r2SCAN+rVV10 gives tetragonal HfO2 (P42/nmc) with cation sites 12.5% occupied by Mo and 6.25% vacant as charge compensation (stress-free, one quasi-random Hf26Mo4O64 cell) (remark: the tetragonal cell is distorted, and is tetragonal only on average) an effective coordination number of Mo of 4.8, a mean bond length of Mo of 1.848 Å, an effective coordination number of Hf of 6.7, a mean bond length of Hf of 2.132 Å, an effective coordination number of O of 2.9 and a mean bond length of O of 2.070 Å.